GaN(0001), with three Cl for every four top Ga atoms, one impact of a neutral 15 eV Ar atom, incident along the normal, aimed at a point 0.1 Å from the highest Ga atom, on a line that passes 1.78 Å from Cl 1.8 Å above the top and 1.85 Å from Cl 1.8 Å above the top, slab at 0 K by r2SCAN molecular dynamics (remark: one trajectory, not a mean) → highest single-atom chlorine recoil energy in the target 2.04 eV